DFT results

Formula	Space group	Theory	Result
RbK3(O2)4	I4/mmm	HSE06	calculated band gap Eg 2.14 eV
VMnSi4	C2/m	r²SCAN	formation enthalpy -0.31 eV per atom
Sn2SCl2	P21/m	r²SCAN+rVV10 shifted to the HSE06 gap	calculated absorption threshold measured from the band-gap energy 0.49 eV; direct absorption onset at α = 10 μm⁻¹ 3.24 eV; optical absorption coefficient for vertical transitions at a wavelength of 589 nm 0.00 per μm; ideal solar cell efficiency for a 0.5 μm thick absorber with direct absorption only 9.3 %
AgGe2TeSe2	Cmc21	r²SCAN+rVV10	electronic density of states at the Fermi level N(EF) 0.40 per eV per atom